crystal & space group & functional & mean phonon frequency (Cs) [cm-1] & mean phonon frequency (B) [cm-1] & mean phonon frequency (H) [cm-1] & mean phonon frequency (Cl) [cm-1] \\
\hline
Cs3(B12H12)Cl & R-3m & r2SCAN meta-GGA & 51 & 721 & 1380 & 94 \\